crystal & symmetry & system & method & result \\
\hline
Al3 Cu1 Hf2 & Cm & ε$_{biax}$ = -3% in the (001) plane & DFT (PBEsol) & density of states within about 0.2 eV of the Fermi level 0.404 states/eV per atom; energy relative to the unstrained cell 25.55 meV/atom; mean in-plane stress, positive in tension -8.180 GPa \\
ordered Hf$_{0.2}$Zr$_{0.6}$Ti$_{0.2}$N & Cm & [001] axis strained uniaxially by -2.4% & DFT (PBEsol) & density of states within about 0.2 eV of the Fermi level 0.354 states/eV per atom; energy relative to the unstrained cell 6.834 meV/atom; uniaxial stress, positive in tension -7.977 GPa \\
WRuIrCo & Pmmm & -0.75% uniaxial strain along [100] & optB88-vdW & density of states within about 0.2 eV of the Fermi level 0.534 states/eV per atom; mean Fermi velocity 4.667 10⁵ m/s; energy relative to the unstrained cell 0.769 meV/atom; uniaxial stress, positive in tension -2.549 GPa \\
Ag1 Cu5 Ni1 Pt1 & Pmm2 & - & PW91 & density of states within about 0.2 eV of the Fermi level 0.463 states/eV per atom \\